Computed values

Calculations on NaSbS2 (space group R3) with r2SCAN meta-GGA yield a density ρ of 3.12 g/cm3, an energy above the convex hull of competing phases of 94 meV/atom and a cohesive energy Ec of 3.10 eV atom⁻¹. In the lab, NaSbS2 (β, NaCl type, high-temperature modification, Fm-3m) shows a density of 3.6 g/cm³ (X-ray density).